{"compound": "the gas-phase ligand exchange RhCl(CO)2 + SiH2Cl2 → RhH(CO)2 + SiHCl3", "method": "CCSD(T)//ωB97X-D3(BJ)", "remark": "not checked against measurements", "enthalpy of reaction at 298 K [kJ mol⁻¹]": -7.9}
{"compound": "the gas-phase reaction SiCl3CH3 → SiCl2CH3 + Cl", "method": "PBE0-D3(BJ)", "remark": "not checked against measurements", "reaction enthalpy at 298 K [kJ mol⁻¹]": 456.6, "ΔS at 298 K and 1 bar [J/(mol K)]": 150}
{"compound": "AlH(CH₃)₂ + SiH₂ → Al(SiH₃)(CH₃)₂ (insertion, gas phase)", "method": "PBE0-D3(BJ)//ωB97X-D3(BJ)", "enthalpy of reaction at 298 K [kJ mol⁻¹]": -250.7}
{"compound": "gas-phase reaction Al(CH3CH(CH2)CH3)2(EtCp) → Al(CH3CH(CH2)CH3)(EtCp) + CH3CH(CH2)CH3", "method": "r2SCAN+rVV10//PBE0-D3(BJ)", "remark": "not checked against measurements", "reaction enthalpy at 298 K [kJ mol⁻¹]": 281.8}
{"compound": "gas-phase reaction Sb(OiPr)3 + H2O → Sb(OH)(OiPr)2 + iPrOH", "method": "PBE0-D3(BJ)", "remark": "not checked against measurements", "reaction enthalpy at 298 K [kJ mol⁻¹]": 1.7, "reaction entropy change at 298 K, 1 bar [J/(mol K)]": 38}
{"compound": "gas-phase reaction Sc(N(CH3)2)3 → ScH(N(CH3)2)2 + CH3NCH2", "method": "r2SCAN+rVV10//PBE0-D3(BJ)", "remark": "not checked against measurements", "reaction enthalpy at 298 K [kJ mol⁻¹]": 200.4}
{"compound": "gas-phase reaction Al(CH3CH(CH2)CH3)2F → Al(CH3CH(CH2)CH3)F + CH3CH(CH2)CH3", "method": "rev-vdW-DF2//PBE0-D3(BJ)", "remark": "not checked against measurements", "reaction enthalpy at 298 K [kJ mol⁻¹]": 303.1}
{"compound": "the gas-phase reaction AlCl2(NHEt) → AlCl2(NH2) + C2H4", "method": "PBE0-D3(BJ)", "remark": "not checked against measurements", "reaction enthalpy at 298 K [kJ mol⁻¹]": 78.6, "reaction entropy change at 298 K, 1 bar [J/(mol K)]": 150}
{"compound": "the gas-phase reaction InEt2(hmds) + H2O → InEt2(OH) + SiMe3(NHSiMe3)", "system": "hmds: bis(trimethylsilyl)amido", "method": "CCSD(T)//PBE0-D3(BJ)", "remark": "not checked against measurements", "reaction enthalpy at 298 K [kJ mol⁻¹]": 6.8}
{"compound": "protonolysis reaction Ir(CH₂CHCH₂)(CO)₃(g) + HCl(g) → IrCl(CO)₃(g) + CH₃CHCH₂(g)", "method": "ωB97M-V//ωB97X-D3(BJ)", "remark": "this method missed its lab check on transition metals' reaction enthalpies", "enthalpy of reaction at 298 K [kJ mol⁻¹]": -57.2, "ΔG of reaction at 100 °C and 1 bar [kJ mol⁻¹]": -73.8, "ΔG of reaction at 200 °C and 1 bar [kJ mol⁻¹]": -78.2, "ΔG of reaction at 300 °C and 1 bar [kJ mol⁻¹]": -82.4, "ΔG of reaction at 400 °C and 1 bar [kJ mol⁻¹]": -86.4}
{"compound": "gas-phase reaction Ir(C5Me5)(CO)2 + NH3 → Ir(NH2)(CO)2 + C5Me5H", "method": "ωB97M(2)//PBE0-D3(BJ)", "remark": "not checked against measurements", "reaction enthalpy at 298 K [kJ mol⁻¹]": 193.0}
{"compound": "gas-phase reaction Cu(hfac)2 + H2 → CuH(hfac) + Hhfac", "system": "hfac: hexafluoroacetylacetonato", "method": "r2SCAN-D4//PBE0-D3(BJ)", "remark": "not checked against measurements", "reaction enthalpy at 298 K [kJ mol⁻¹]": 161.3}
{"compound": "vapor-phase conversion of Mo(C₆H₆)(CO)₂ into MoH(C₆H₆)(NH₂)(CO)₂ via NH₃ oxidative addition", "method": "PBE0-D3(BJ)//ωB97X-D3(BJ)", "remark": "the same calculation in ωB97M-V missed its lab check on transition metals' reaction enthalpies", "enthalpy of reaction at 298 K [kJ mol⁻¹]": -23.3}
{"compound": "gas-phase reaction B(OEt)3 → B(OH)(OEt)2 + C2H4", "method": "PBE0-D3(BJ)", "remark": "not checked against measurements", "reaction enthalpy at 298 K [kJ mol⁻¹]": 69.3, "reaction entropy change at 298 K, 1 bar [J/(mol K)]": 171}
{"compound": "the gas-phase reaction Al(CH3O)(CH3)2 → Al(CH3O) + C2H6", "method": "r2SCAN-D4//PBE0-D3(BJ)", "remark": "not checked against measurements", "reaction enthalpy at 298 K [kJ mol⁻¹]": 123.8}
{"compound": "the gas-phase reaction SiH3(OtBu) → SiH2 + tBuOH", "method": "ωB97M(2)//PBE0-D3(BJ)", "remark": "not checked against measurements", "reaction enthalpy at 298 K [kJ mol⁻¹]": 311.1}
{"compound": "the gas-phase reaction Mg(iPr)2 → MgH(iPr) + propene", "method": "ωB97M-V//PBE0-D3(BJ)", "remark": "not checked against measurements", "reaction enthalpy at 298 K [kJ mol⁻¹]": 70.0, "ΔG (298 K, 1 bar) [kJ mol⁻¹]": 23, "ΔG (500 K, 1 bar) [kJ mol⁻¹]": -11, "ΔG (700 K, 1 bar) [kJ mol⁻¹]": -46}
{"compound": "MoOCl₄ + SiCl₂ → MoO(SiCl₃)Cl₃ (insertion, gas phase)", "method": "r2SCAN-D4//ωB97X-D3(BJ)", "remark": "the same calculation in ωB97M-V missed its lab check on transition metals' reaction enthalpies", "enthalpy of reaction at 298 K [kJ mol⁻¹]": -189.0}
{"compound": "gas-phase formation of Ga(SiH₃)F₂ and HF from GaF₃ and SiH₄ by silylation", "method": "r2SCAN-D4//ωB97X-D3(BJ)", "remark": "not checked against measurements", "enthalpy of reaction at 298 K [kJ mol⁻¹]": 31.6}
{"compound": "gas-phase protolysis MoH2Cp2 + CH3OH → MoH(CH3O)Cp2 + H2", "method": "PBE0-D3(BJ)//ωB97X-D3(BJ)", "remark": "the same calculation in ωB97M-V missed its lab check on transition metals' reaction enthalpies", "enthalpy of reaction at 298 K [kJ mol⁻¹]": 33.9}
{"compound": "gas-phase reaction MoMe6 + H2O → MoMe5(OH) + CH4", "method": "r2SCAN-D4//PBE0-D3(BJ)", "remark": "not checked against measurements", "reaction enthalpy at 298 K [kJ mol⁻¹]": -136.4}
{"compound": "the gas-phase reaction MoO2Br2 + Si(OH)3(Si(OH)3) → Mo(OSi(OH)3)2Br2", "system": "second reactant: a molecular model of an oxygen vacancy, which is an Si-Si bond; surface modeled: silica", "method": "ωB97M-V//ωB97X-D3(BJ)", "remark": "not checked against measurements; the new group bends back onto the metal, which a surface may not allow", "enthalpy of reaction at 298 K [kJ mol⁻¹]": -333.1, "ΔG of reaction at 100 °C and 1 bar [kJ mol⁻¹]": -257.0, "ΔG of reaction at 200 °C and 1 bar [kJ mol⁻¹]": -235.6, "ΔG of reaction at 300 °C and 1 bar [kJ mol⁻¹]": -214.0, "ΔG of reaction at 400 °C and 1 bar [kJ mol⁻¹]": -192.5}
{"compound": "gas-phase insertion Pt(CH3)2(cod) + SiF2 → Pt(SiF2CH3)(CH3)(cod)", "system": "cod: 1,5-cyclooctadiene", "method": "PW6B95-D3(BJ)//ωB97X-D3(BJ)", "remark": "the same calculation in ωB97M-V missed its lab check on transition metals' reaction enthalpies", "enthalpy of reaction at 298 K [kJ mol⁻¹]": -256.0}
{"compound": "abstraction reaction MoOCl₃ + SiH₃ → MoOCl₂ + SiH₃Cl in the gas phase", "method": "ωB97M-V//ωB97X-D3(BJ)", "remark": "this method missed its lab check on transition metals' reaction enthalpies", "enthalpy of reaction at 298 K [kJ mol⁻¹]": -149.1, "ΔG of reaction at 100 °C and 1 bar [kJ mol⁻¹]": -147.7, "ΔG of reaction at 200 °C and 1 bar [kJ mol⁻¹]": -147.5, "ΔG of reaction at 300 °C and 1 bar [kJ mol⁻¹]": -147.2, "ΔG of reaction at 400 °C and 1 bar [kJ mol⁻¹]": -147.0}